compound & symmetry & theory & result \\
\hline
neodymium monoantimonide & Fm$\bar{3}$m, No. 225 & r2SCAN+rVV10 & free-carrier plasma frequency 2.31 eV; root-mean-square Fermi velocity 7.56 ×10⁵ m/s; bulk resistivity × electron mean free path 71.2 ×10⁻¹⁶ Ω m² \\
Ni6Pd2N & Fm-3m & r2SCAN + spin-orbit coupling & orbital moment per Ni atom (M ∥ a) 0.044 Bohr magnetons; orbital moment per Pd atom (M ∥ a) 0.024 Bohr magnetons; orbital moment per N atom (M ∥ a) 0.004 Bohr magnetons \\
CaCrCuAs2 & I-4m2 & r²SCAN & V$_{zz}$ at the Ca nucleus 0.14 ×10²¹ V/m²; EFG asymmetry parameter η at the Ca site 0.00; size of the Ca NMR quadrupolar coupling C$_{Q}$ 0.136 MHz; Ca NQR frequency ν$_{NQR}$ (highest line) 0.029 MHz; V$_{zz}$ at the Cr nucleus 2.17 ×10²¹ V/m²; EFG asymmetry parameter η at the Cr site 0.00 \\
Cu$_{2}$RuLa$_{8}$ & C2/m, No. 12 & r²SCAN & ρλ product along the least favorable axis 38.2 ×10⁻¹⁶ Ω m² \\